Computed values

1. Mo [Im-3m], Cl-Cl pair (Cl on Mo's site), 108-site supercell, 2.59 Å apart, on lattice sites 2.73 Å apart, sharing no host neighbours: r²SCAN change in the relaxation volume on pairing 4.1 Å³, largest displacement of a host atom 0.10 Å, Bader charge of Cl -0.75 e, shortest Cl-Mo distance 2.31 Å, displacement of Cl off the lattice site 0.74 Å
2. Co [Fm-3m], pair of substitutional manganese (replacing cobalt) and interstitial nitrogen atoms, 108-site cell, d_pair = 1.91 Å, 4 host neighbors in common, CN(N–Co) = 5: r²SCAN change in the relaxation volume on pairing -0.1 Å³, largest displacement of a host atom 0.13 Å, Bader charge of Mn 0.63 e, shortest Mn-Co distance 2.48 Å, displacement of Mn off the lattice site 0.10 Å, Bader charge of N -1.25 e
3. NiSi [Pnma], H-O pair (interstitial H and O off-centre on a vacant Ni site), MnP type structure, 96-site supercell, 2.02 Å apart, sharing no host neighbours, H beside 1 Ni and 2 Si, O beside 3 Si: r²SCAN change in the relaxation volume on pairing -0.2 Å³, largest displacement of a host atom 0.37 Å, Bader charge of H -0.40 e, shortest H-Ni distance 1.54 Å, Bader charge of O -1.73 e, shortest O-Si distance 1.74 Å
4. Cu [Fm-3m], Ir-N pair (Ir on Cu's site and interstitial N), 108-site supercell, 4.07 Å apart, sharing 1 host neighbour, N beside 6 Cu: r²SCAN change in the relaxation volume on pairing -0.3 Å³, largest displacement of a host atom 0.16 Å, Bader charge of Ir -0.68 e, shortest Ir-Cu distance 2.52 Å, displacement of Ir off the lattice site 0.04 Å, Bader charge of N -1.21 e
5. Ir [Fm-3m], pair of substitutional manganese (replacing iridium) and interstitial nitrogen atoms, 108-site cell, d_pair = 3.22 Å, 2 host neighbors in common, CN(N–Ir) = 4: r²SCAN change in the relaxation volume on pairing 0.2 Å³, largest displacement of a host atom 0.24 Å, Bader charge of Mn 0.98 e, shortest Mn-Ir distance 2.70 Å, displacement of Mn off the lattice site 0.02 Å, Bader charge of N -0.86 e
6. Rh [Fm-3m], pair of substitutional manganese (replacing rhodium) and interstitial oxygen atoms, 108-site cell, d_pair = 3.18 Å, 2 host neighbors in common, CN(O–Rh) = 4: r²SCAN change in the relaxation volume on pairing 0.1 Å³, largest displacement of a host atom 0.27 Å, Bader charge of Mn 0.88 e, shortest Mn-Rh distance 2.67 Å, displacement of Mn off the lattice site 0.02 Å, Bader charge of O -0.85 e